RuAl (Pm-3m), randomly placed Ru atoms on Al sites, 6.1 per 100 lattice sites, or 12% of the Al sites, begun with parallel moments, atoms at rest, averaged over directions, two spin channels in parallel by PBEsol + Kubo-Greenwood (remark: spin mixing could raise it) -> residual resistivity 46.9 μΩ cm, residual resistivity per defect concentration 7.6 μΩ cm per % of sites
surface reaction HCl(ads) → Cl(ads) + H(ads) on tetragonal WSi2(112) (Si-terminated, N precoverage 7.2 nm⁻²), in-plane cell area 1.24 nm² by rev-vdW-DF2 (remark: not checked against measurements; the surface itself rearranges; an adsorbed state may be short-lived) -> reaction energy (each species adsorbed separately) -1.81 eV
gas-phase ligand exchange Ru(CH3)Cp(CO)2 + AlCl3 → RuCpCl(CO)2 + Al(CH3)Cl2 by ωB97X-D3(BJ) -> Ru-Cl distance (new bond in the first product) 2.37 Å, Ru-Cl Mayer bond order (new bond in the first product) 0.89, Hirshfeld charge on the Ru in the first product 0.33 e, Al-C distance (new bond in the second product) 1.93 Å, Al-C Mayer bond order (new bond in the second product) 1.13, Hirshfeld charge on the Al in the second product 0.56 e
Ce substituting for Hf at the 180° domain wall on (100) in ferroelectric orthorhombic (Pca2_1) HfO2, tetragonal-reversed, polar-in-register wall, charge 0, position (0, 0, 0) of the non-polar parent unit cell, one defect every 51 Å² of wall, wall advancing by O crossing the cation plane by PBEsol on r2SCAN+rVV10 geometries (remark: not checked against measurements) -> barrier for the wall to step through the defect (easier direction) 0.013 eV, barrier for the wall to step through the defect (harder direction) 0.239 eV, highest overall climb for the wall to pass the defect (easier direction) 0.356 eV, highest overall climb for the wall to pass the defect (harder direction) 0.396 eV, barrier for the same area of wall without the defect 0.103 eV
single Cr atom adsorbed on clean AlN(10-10) by transition-state theory on HSE06//r2SCAN+rVV10 with r2SCAN+rVV10's prefactor (remark: the same calculation in r2SCAN+rVV10 missed its lab check on barriers; assumes that the spin changes freely along the path; the prefactor is assumed, and may be tenfold off) -> rate per path of hopping in the easiest direction (25 °C) 6.5e+07 s⁻¹, rate per path of hopping in the easiest direction (100 °C) 7e+08 s⁻¹, rate per path of hopping in the easiest direction (250 °C) 1.1e+10 s⁻¹, rate per path of hopping in the easiest direction (400 °C) 4.8e+10 s⁻¹
gas-phase oxidative addition Cu(hfac) + CH3OH → CuH(CH3O)(hfac), hfac: hexafluoroacetylacetonate by r2SCAN-D4//ωB97X-D3(BJ) (remark: the same calculation in ωB97M-V missed its lab check on activation energies; the saddle lies below the product) -> activation enthalpy at 298 K (from separated reactants, singlet path) 34.6 kJ/mol
bimolecular gas-phase exchange ZrCl4 + Zn(C2H5)2 → Zr(C2H5)Cl3 + Zn(C2H5)Cl by ωB97X-D3(BJ) -> reaction entropy at 298 K and 1 bar 15.2 J/(mol K)
single Re adatom on α-cristobalite SiO2(101) with 4.9 F per nm², prior to any reaction with the substrate by r2SCAN+rVV10 (remark: this method missed its lab check; rests on an intact structure that is metastable against reacting with the surface) -> binding energy against the free atom (positive if bound) 0.18 eV
aqueous oxidation of the Si-Ge bond in SiH2(OH)-GeH3, a cluster model of SiGe, by peracetic acid with HF, stepwise oxidation mechanism, with 3 additional explicit waters, etchant as a preformed complex at 1 M by ωB97M-V/C-PCM//B3LYP-D4 (remark: this method missed its lab check; the change with temperature is unreliable; ωB97M-V's barriers for Ge and SiGe are far above those from measured etch rates) -> log10 of the Eyring rate per bond in s⁻¹ (80 °C, 1 mol/L of preassociated etchant) -2.3
amorphous Ga-Zn oxide (Ga:Zn = 1:5), O atom (bonded to 4 Zn; 3.54 Å from the defect) at interstitial H (charge -1; as a hydroxyl; nearest metals Zn at 2.5 Å, Zn at 2.5 Å, Zn at 2.6 Å, Zn at 2.6 Å and Zn at 2.9 Å) by r2SCAN (remark: such values missed their lab check; a learned potential made the glass; it may ionize in a larger cell; metals trap two of the electrons, and in HSE06 such forms are almost never as stable as charge +1; includes a lasting rearrangement of the glass) -> quadrupole coupling C_Q of ¹⁷O 3.06 MHz, field-gradient asymmetry η 0.45
gaseous Ta(NtBu)(NMe2), name: (tert-butylimido)(dimethylamido)tantalum by G0W0@ωB97X-D3(BJ)//ωB97X-D3(BJ) (remark: not checked against measurements) -> binding energy of occupied level 19 (counted from the highest, with levels of like energy grouped) 22.4 eV, binding energy of occupied level 20 (counted from the highest, with levels of like energy grouped) 23.3 eV, binding energy of occupied level 21 (counted from the highest, with levels of like energy grouped) 26.3 eV, binding energy of occupied level 22 (counted from the highest, with levels of like energy grouped) 27.7 eV
amorphous In-Ga-O with In:Ga = 3:1, O atom (bonded to 4 In at 2.07 to 2.32 Å), defect-free quenched configuration #6 by r2SCAN with semicore states (remark: such values missed their lab check; a learned potential made the glass; the sign means little, as η is near 1) -> quadrupole coupling C_Q of ¹⁷O 1.95 MHz
amorphous Ga-Zn-O with Ga:Zn = 1:2, Zn atom (bonded to 4 O at 1.95 to 2.05 Å), defect-free quenched configuration #4 by r2SCAN with semicore states (remark: such values missed their lab check; a learned potential made the glass) -> quadrupole coupling C_Q of ⁶⁷Zn 26.1 MHz
layered hexagonal polymorph of GaN (kept unbuckled) with calcium on 18.8% of the metal sites and 6.25% of the nitrogen sites vacant for charge balance, zero pressure, one Ga39Ca9N45 SQS by r2SCAN (remark: not checked against measurements) -> lattice constant a 3.401 Å, lattice constant c 4.795 Å
gaseous Ta(SiMe3)Cl4, name: tetrachloro(trimethylsilyl)tantalum by binary-encounter-Bethe (BEB) theory on G0W0 levels//ωB97X-D3(BJ) (remark: not checked against measurements) -> total electron-impact ionization cross section at 70 eV 31.7 Å², total electron-impact ionization cross section at 100 eV 30.2 Å², total electron-impact ionization cross section at 200 eV 23.2 Å², total electron-impact ionization cross section at 500 eV 13.3 Å², total electron-impact ionization cross section at 1000 eV 7.95 Å²
vanadium disilicide (VSi2) (P6_222), freestanding 2.32 nm (0001) film, 11-atomic-layer film with current flowing along [10-10] at 300 K by r2SCAN (remark: not checked against measurements; magnetic here, unlike the bulk, perhaps spuriously) -> ballistic conductance per width (Fermi level shifted by -0.2 eV) 8.91 G₀/nm, ballistic conductance per width (Fermi level shifted by -0.1 eV) 8.27 G₀/nm, ballistic conductance per width (Fermi level shifted by +0.1 eV) 8.27 G₀/nm, ballistic conductance per width (Fermi level shifted by +0.2 eV) 8.85 G₀/nm